DFT results

- Ca2TiNbN4 (space group P2/m): r²SCAN absorption cross section per particle volume (C_abs/V) for a small sphere immersed in water, 400 to 700 nm 9.1 μm²/μm³, absorption cross section per particle volume (C_abs/V) for a small sphere immersed in water, 700 to 1350 nm 17 μm²/μm³
- C16H32O4 (space group P-1): r2SCAN+rVV10 average volume per atom 7.8 Å^3/atom
- Sr2Au4Zn3Si (space group P-4m2): r²SCAN absorption cross section per particle volume (C_abs/V) for a small sphere immersed in water, 400 to 700 nm 19 μm²/μm³, absorption cross section per particle volume (C_abs/V) for a small sphere immersed in water, 700 to 1350 nm 4.0 μm²/μm³
- CaLaAl2Si2 (space group P-3m1): r²SCAN modulus of elasticity in shear 49.9 GPa, elastic modulus (E) 120 GPa, ν 0.20, crystal density 3.51 g/cm3, bulk modulus 62.5 GPa, universal anisotropy 0.41